Simulation summary

When Cd_{In} (site 1 of 5) in ordered In0.625Ga0.375Te0.25Se0.75 (P1, triclinic) (1 out of 10) is calculated with optPBE-vdW, the calculated widest gap near the Fermi level is 0.278 eV and the calculated gap between filled and empty levels is 0.000 eV.
When neutral v_{N} (next to 4 Al) in InAl5N3As3 (Cm, monoclinic) (vs. pure elements, 36 atoms/cell) is calculated with HSE06 hybrid DFT (remark: doubtful: it includes the strain energy of another functional's geometry), the formation energy is 2.46 eV.